Simulation summary

r²SCAN gives one C atom captured by the O monovacancy in RuO<sub>2</sub> [P4<sub>2</sub>/mnm] (C adjacent to 3 Ru) (remark: run without spin, though r2SCAN would give the crystal moments) a minimum C-Ru distance of 1.82 Å and a C offset from the closest perfect-lattice O position (a vacancy) of 0.12 Å.